DFT results

amorphous TaLaTiOx (Ta:La:Ti = 57:35:8)
functional: r²SCAN
remark: a learned potential made the glass
low-frequency dielectric constant: 22.969

amorphous Al-Si-B-O-N (cation ratio Al:Si:B = 63:32:5, N/(N+O) = 0.33)
functional: r²SCAN
remark: a learned potential made the glass
low-frequency dielectric constant: 8.451

amorphous Al38Ge37Ti25 oxide
functional: r²SCAN
remark: a learned potential made the glass
low-frequency dielectric constant: 10.578

amorphous HfTaOx (Hf:Ta = 61:39)
functional: r²SCAN
remark: a learned potential made the glass
low-frequency dielectric constant: 18.464

amorphous ZrAlTiSiOx (Zr:Al:Ti:Si = 35:27:21:17)
functional: r²SCAN
remark: a learned potential made the glass
low-frequency dielectric constant: 14.944

amorphous Hf72Si28 oxide
functional: r²SCAN
remark: a learned potential made the glass
low-frequency dielectric constant: 13.642

amorphous BSiAlOx (B:Si:Al = 58:35:7)
functional: r²SCAN
remark: a learned potential made the glass
low-frequency dielectric constant: 3.733

amorphous Al-Si-O-N (cation ratio Al:Si = 71:29, N/(N+O) = 0.18)
functional: r²SCAN
remark: a learned potential made the glass
low-frequency dielectric constant: 8.191

amorphous Zn70Ga30 oxide
functional: r²SCAN
remark: a learned potential made the glass
low-frequency dielectric constant: 12.263

amorphous SnInGeOx (Sn:In:Ge = 40:33:27)
functional: r²SCAN
remark: a learned potential made the glass
low-frequency dielectric constant: 15.904

amorphous ZnGaSnOx (Zn:Ga:Sn = 57:25:18)
functional: r²SCAN
remark: a learned potential made the glass
low-frequency dielectric constant: 13.040

amorphous TaSiTiOx (Ta:Si:Ti = 70:20:10)
functional: r²SCAN
remark: a learned potential made the glass
low-frequency dielectric constant: 14.266

amorphous silicon phosphorus oxide (P/(Si+P) = 0.19)
functional: r²SCAN
remark: a learned potential made the glass
low-frequency dielectric constant: 4.049

amorphous Hf-Si-O-N (cation ratio Hf:Si = 52:48, N/(N+O) = 0.47)
functional: r²SCAN
remark: a learned potential made the glass
low-frequency dielectric constant: 13.343

amorphous B-Si-Al-O-N (cation ratio B:Si:Al = 38:37:25, N/(N+O) = 0.36)
functional: r²SCAN
remark: a learned potential made the glass
low-frequency dielectric constant: 6.127

amorphous Hf73Al27 oxide
functional: r²SCAN
remark: a learned potential made the glass
low-frequency dielectric constant: 16.032

amorphous BSiOx (B:Si = 61:39)
functional: r²SCAN
remark: a learned potential made the glass
low-frequency dielectric constant: 3.493

amorphous TiBaGeSiOx (Ti:Ba:Ge:Si = 51:30:11:8)
functional: r²SCAN
remark: a learned potential made the glass
low-frequency dielectric constant: 15.922

amorphous Si-B-Y-O-N (cation ratio Si:B:Y = 42:31:27, N/(N+O) = 0.48)
functional: r²SCAN
remark: a learned potential made the glass
low-frequency dielectric constant: 10.033

amorphous SiBLaOx (Si:B:La = 51:35:14)
functional: r²SCAN
remark: a learned potential made the glass
low-frequency dielectric constant: 6.250

amorphous gallium hafnium oxide (Hf/(Ga+Hf) = 0.1)
functional: r²SCAN
remark: a learned potential made the glass
low-frequency dielectric constant: 12.538

amorphous Ge28In10Te34S28
functional: r²SCAN
remark: a learned potential made the glass
low-frequency dielectric constant: 18.492

amorphous BSiOx (B:Si = 62:38)
functional: r²SCAN
remark: a learned potential made the glass
low-frequency dielectric constant: 3.870

amorphous AlSiBOx (Al:Si:B = 59:22:19)
functional: r²SCAN
remark: a learned potential made the glass
low-frequency dielectric constant: 7.056

amorphous Si59Al41 oxynitride with 38% N
functional: r²SCAN
remark: a learned potential made the glass
low-frequency dielectric constant: 7.888

amorphous AsSe (atomic ratio As:Se = 20:80)
functional: r²SCAN
remark: a learned potential made the glass
low-frequency dielectric constant: 9.562

amorphous NbTiBaOx (Nb:Ti:Ba = 39:36:25)
functional: r²SCAN
remark: a learned potential made the glass
low-frequency dielectric constant: 24.109

amorphous Sn-In-O (cation ratio Sn:In = 62:38)
functional: r²SCAN
remark: a learned potential made the glass
low-frequency dielectric constant: 16.720

amorphous AlZrHfOx (Al:Zr:Hf = 70:19:11)
functional: r²SCAN
remark: a learned potential made the glass
low-frequency dielectric constant: 13.157

amorphous SiSrOx (Si:Sr = 70:30)
functional: r²SCAN
remark: a learned potential made the glass
low-frequency dielectric constant: 7.016

amorphous InAlSiOx (In:Al:Si = 56:39:5)
functional: r²SCAN
remark: a learned potential made the glass
low-frequency dielectric constant: 12.326

amorphous AlSrOx (Al:Sr = 63:37)
functional: r²SCAN
remark: a learned potential made the glass
low-frequency dielectric constant: 10.470